Simulation summary

Within r²SCAN+rVV10//rev-vdW-DF2, NH₂ on ruthenium(10-15) with a Me-amd precoverage of 2.4 per nm² (1.69 nm² cell, Me-amd: N,N'-dimethylacetamidinate) (remark: the same calculation in rev-vdW-DF2 missed its lab check on clean surfaces; the clean surface's cell may differ in width) is found to have an adsorption energy difference from the bare surface (positive if weaker) of 0.47 eV.
Within optB88-vdW//rev-vdW-DF2, MoCl4 adsorbed on Si-terminated Mo3Si(110) precovered with 3.7 N(CH3)2 per nm² (1.35 nm² cell) (remark: the same calculation in rev-vdW-DF2 missed its lab check on clean surfaces; the layer rearranges into a higher form than its reference, and a lower one may exist; it may split as it lands; the search may have missed a lower arrangement of the layer) is found to have an adsorption energy difference from the bare surface (positive if weaker) of 0.44 eV.
H₂O on Cl-precovered Mo(110) (8.9 Cl/nm²) (slab area 1.12 × 10⁻¹⁴ cm² per cell) was studied in r²SCAN+rVV10//rev-vdW-DF2 (remark: the same calculation in rev-vdW-DF2 missed its lab check on clean surfaces; it binds differently on the clean surface), where its adsorption energy difference from the bare surface (positive if weaker) equals 0.59 eV.
Within RPBE//rev-vdW-DF2, Ir(hfac)(CO)2 adsorbed on Ir(211) precovered with 1.1 hfac per nm² (1.82 nm² cell, hfac: hexafluoroacetylacetonate) (remark: the same calculation in rev-vdW-DF2 missed its lab check on clean surfaces; an adsorbed state may be short-lived) is found to have an adsorption energy difference from the bare surface (positive if weaker) of 0.74 eV.